{"formula": "ordered Zr0.25Ti0.75S2", "sg": "R-3m", "case": "pressure: 3 GPa", "xc": "DFT-LDA", "lowest optical phonon at the zone centre (negative if imaginary) [cm⁻¹]": 63.40}
{"formula": "FrCs3Br4", "sg": "Cmmm", "xc": "PET-MAD-S 1.6 (machine-learned potential)", "energy of formation [eV per atom]": -2.09}
{"formula": "Cd3S2Se", "sg": "P63mc", "xc": "Stillinger-Weber (force field)", "volume [Å³ per atom]": 25.8}
{"formula": "TiMoNiAl", "sg": "F-43m", "xc": "GGA-PBEsol", "remark": "without LO-TO splitting", "top optical phonon [cm⁻¹]": 324}